Relaxed structures from a DFT study of Sr on Zn's site in Zn2SnO4 (P4122)

They can include metastable forms and reference structures, such as a clean host or a free molecule. Learned potentials proposed many of the starting structures, and made any amorphous part.

A periodic cell (O64Sn16SrZn31, charge +1, net moment 1 μB), relaxed in DD-RSH-CAM with forces of up to 0.16 eV/Å left:
112
Lattice="6.133 6.133 -8.6148 6.133 -6.133 -8.6148 -6.133 6.133 -8.6148" pbc="T T T"
Zn 4.641 6.118 -23.725
O 6.045 4.565 -23.618
O 4.52 3.193 -21.652
O 4.564 6.034 -21.586
Zn 6.022 4.562 -21.529
O 7.74 3.157 -21.418
Zn 4.567 7.69 -20.457
O 2.931 4.555 -19.496
O 6.253 4.573 -19.476
Sn 7.589 3.037 -19.371
O 2.93 1.602 -19.316
O 6.207 1.595 -19.346
O 9.06 1.58 -19.282
O 2.928 7.735 -19.28
Zn 4.554 4.612 -18.306
O 7.696 0.095 -17.286
Sn 3.119 1.464 -17.294
O 1.626 2.938 -17.34
O 7.697 2.939 -17.342
O 1.583 6.233 -17.281
O 1.595 9.068 -17.334
O 1.607 0.109 -17.249
O 4.579 0.089 -17.221
O 10.65 0.078 -17.212
Zn 6.139 1.4 -17.226
Sn 9.183 1.448 -17.235
O 4.583 2.976 -17.175
O 4.566 6.242 -17.194
Zn 0.004 7.537 -17.23
Sn 3.067 7.591 -17.235
Zn 1.547 4.599 -16.165
Zn 1.546 10.704 -16.167
Zn 7.677 4.578 -16.142
O -0.297 1.564 -15.289
O 3.378 1.57 -15.293
O 9.259 1.615 -15.198
O 3.216 7.729 -15.186
Zn 4.752 0.021 -15.094
O 6.071 1.6 -15.128
Sn 4.72 3.094 -15.104
Zn -1.383 6.14 -15.077
Zn 4.738 6.149 -15.075
O -0.09 7.723 -15.13
Sn -1.455 9.203 -15.096
O 6.023 -1.555 -15.012
O 9.328 -1.582 -14.972
O -0.102 4.528 -15.046
O 3.193 4.526 -14.964
O 6.049 4.585 -15.021
O 3.172 -1.608 -14.905
Sr 1.515 1.52 -14.003
Zn 7.67 1.571 -13.994
Zn 1.552 7.667 -14.021
O -1.608 3.194 -13.056
O 4.611 -2.994 -13.022
O 4.505 3.187 -13.039
O -1.572 6.037 -12.982
O 4.579 6.047 -12.972
Sn 3.154 -1.619 -12.852
Zn 6.141 -1.371 -12.925
Sn 9.179 -1.435 -12.924
O 4.456 -0.095 -12.947
O 7.697 -0.075 -12.871
Sn -3.067 4.688 -12.916
Sn 3.08 4.723 -12.9
Zn 6.147 4.741 -12.919
Zn 0.005 4.765 -12.919
O 1.594 6.087 -12.871
O 7.723 -2.915 -12.82
O 7.716 3.219 -12.814
O 1.551 3.383 -12.714
O 1.501 -0.346 -12.627
Zn -1.551 7.661 -11.86
Zn 4.591 1.568 -11.822
Zn 4.602 7.637 -11.81
O -3.206 4.547 -10.872
Sn 7.582 -3.054 -10.77
O 2.944 -1.635 -10.834
O 6.221 -1.568 -10.829
Zn 7.529 0.01 -10.763
Sn 7.583 3.076 -10.769
O 0.073 4.59 -10.78
O 2.947 4.575 -10.843
O 6.229 4.562 -10.816
Zn 1.384 6.146 -10.774
O 6.237 -4.553 -10.705
O 0.111 1.597 -10.74
O 2.905 1.601 -10.66
O 6.224 1.586 -10.717
Sn 1.443 3.13 -10.709
Zn 1.405 -0.007 -10.598
Zn 4.602 -1.534 -9.673
Zn -1.559 4.594 -9.696
Zn 4.585 4.592 -9.703
Zn 6.103 -4.761 -8.659
O 1.591 2.943 -8.685
O 4.467 -3.166 -8.553
O 1.581 0.109 -8.621
O 4.554 0.108 -8.566
Zn -0.005 1.431 -8.602
Sn 3.077 1.473 -8.601
O -1.597 2.942 -8.511
O 4.545 2.942 -8.517
Zn 1.534 4.616 -7.533
O 3.206 1.608 -6.56
Sn 4.596 -3.036 -6.512
O -0.084 1.591 -6.517
Sn -1.439 3.069 -6.475
O 3.177 -1.555 -6.356
Zn 1.549 1.552 -5.378
O 1.587 -0.079 -4.252
Zn 1.409 -0.002 -2.151
